First-principles data

compound	case	method	result
CHCHNH adsorbed on Al-terminated Ni2Al3(10-11)	-	rev-vdW-DF2	shortest bond from adsorbate C to surface Al 2.06 Å; shortest bond from adsorbate N to surface Al 1.93 Å; C-H bond length within the adsorbate 1.10 Å; C-C bond length within the adsorbate 1.41 Å; C-N bond length within the adsorbate 1.34 Å; N-H bond length within the adsorbate 1.02 Å
adsorbed CH2NH2 on the Al-terminated ZrAl3(110) slab in the D0₂₃ structure	-	rev-vdW-DF2	shortest bond from adsorbate C to surface Al 2.05 Å; shortest bond from adsorbate N to surface Al 2.02 Å; C-H bond length within the adsorbate 1.10 Å; C-N bond length within the adsorbate 1.51 Å; N-H bond length within the adsorbate 1.03 Å
CCHCHCHCHCC adsorbed on Al/Cu-terminated θ-CuAl2(101)	-	rev-vdW-DF2	shortest bond from adsorbate C to surface Al 1.96 Å; shortest bond from adsorbate C to surface Cu 2.12 Å; longest C-C bond length within the adsorbate 1.42 Å
CH3C(CH3)NCCH2 on Al/Cu-terminated η2-CuAl(001) (axis setting b < c < a)	-	rev-vdW-DF2	shortest bond from adsorbate C to surface Al 2.03 Å; shortest bond from adsorbate N to surface Al 2.06 Å; longest C-C bond length within the adsorbate 1.50 Å; longest C-N bond length within the adsorbate 1.44 Å
Al(N(CH3)2)(acac) adsorbed on Al-terminated NiAl(100)	acac: acetylacetonate	rev-vdW-DF2	shortest bond from adsorbate C to surface Al 2.07 Å; shortest bond from adsorbate O to surface Al 1.83 Å; longest Al-C bond length within the adsorbate 2.48 Å; longest C-C bond length within the adsorbate 1.52 Å; Al-O bond length within the adsorbate 1.83 Å; C-O bond length within the adsorbate 1.61 Å
CH3 adsorbed on Al-terminated RuAl(100) precovered with 1.9 chd per nm²	1.61 nm² cell, chd: 1,3-cyclohexadiene	rev-vdW-DF2	shortest bond from adsorbate C to surface Al 2.01 Å; C-H bond length within the adsorbate 1.10 Å